Simulation summary

| Crystal | Symmetry | Functional | Remark | Result |
|---|---|---|---|---|
| Cu3Ti3NbO12 | R-3, no. 148 | r2SCAN | - | density 5.12 g/cm³ |
| Ca3CuNi2(PO4)4 | C2/c, no. 15 | r²SCAN+U | - | energy of formation -2.6 eV per atom |
| Ca4PdSn8 | Pmm2 | r2SCAN | - | interband ε2 (0.5 eV) 119; interband ε2 (0.75 eV) 70; interband ε2 (1 eV) 47; interband ε2 (1.25 eV) 30; interband ε2 (1.5 eV) 19; interband ε2 (2 eV) 11 |
| Fr3TlO2 | P21/m, no. 11 | r²SCAN+rVV10 | - | field gradient Vzz (Tl) 69.2 ×10²¹ V/m²; field gradient's asymmetry (Tl) 0.34 |
| WMo5 | C2/m, no. 12 | r2SCAN | - | mean Bader charge (W) -0.19 e; mean Bader charge (Mo) 0.04 e |
| HfIr2Si2 | I4/mmm, no. 139 | r2SCAN | - | mean Bader basin volume (Hf) 13.9 Å³; mean Bader basin volume (Ir) 20.4 Å³; mean Bader basin volume (Si) 10.9 Å³ |
| BaPt2InSn | P21/m, no. 11 | r2SCAN | metallic, and in good metals electrons carry most of the heat | bulk over shear modulus 4.82; longitudinal sound speed 3.25 km/s; transverse sound speed 1.31 km/s; mean sound speed 1.48 km/s; Debye temperature 152 K; minimum lattice thermal conductivity 0.39 W/(m K) |
| FeIr3 | Pmmn, no. 59 | r2SCAN | - | states at Fermi level with spin-orbit coupling 0.73 per eV per atom; cohesive energy with spin-orbit coupling 6.01 eV/atom |
| Pd3Pt3Ge2 | Pmmm, no. 47 | r2SCAN | - | electrons per atom (filled shells, Ge 4p) 2.5; band centre from the Fermi level (filled shells, Ge 4p) -5.19 eV |
| RbNp(PO4)2 | P-3, no. 147 | r2SCAN | - | sizes of spin moments (with spin-orbit coupling, Np) 1.65 μB; net spin moment (with spin-orbit coupling) 1.79 μB per formula unit |
| TiBr2Cl | Amm2, no. 38 | r²SCAN+U+rVV10 | - | mean Bader charge (Ti) 1.81 e; mean Bader charge (Br) -0.58 e; mean Bader charge (Cl) -0.65 e |
| Sr3Ac2N4 | C2/m, no. 12 | r2SCAN | - | electrons per atom (filled shells, Ac 6d) 1.9; band centre from the Fermi level (filled shells, Ac 6d) -2.24 eV; electrons per atom (filled shells, Ac 5f) 0.5; band centre from the Fermi level (filled shells, Ac 5f) -2.08 eV; electrons per atom (filled shells, N 2p) 4.3; band centre from the Fermi level (filled shells, N 2p) -1.06 eV |
| C2H3O3PPb | R-3 | r²SCAN+rVV10 | - | electron density of states mass 7.3 m_e; effective density of conduction states at 300 K 5e+20 per cm³; distance to the next conduction band 0.18 eV; hole mass 3.3 m_e; hole density of states mass 3.0 m_e; effective density of valence states at 300 K 1.3e+20 per cm³ |
| Y2Pt6B | R-3m, no. 166 | r2SCAN | - | permittivity at 633 nm (ε1) 11; permittivity at 633 nm (ε2) 30 |
| NaVO2F2 | P21, no. 4 | r2SCAN | - | mean Bader charge (Na) 0.91 e; mean Bader charge (V) 2.38 e; mean Bader charge (O) -0.91 e; mean Bader charge (F) -0.73 e |
| Li2TbSbSe4 | P2/m, no. 10 | r2SCAN | - | electron mass (along b) 0.20 m_e; electron mass (along c) 0.39 m_e; electron mass (normal to the bc plane) 1.1 m_e |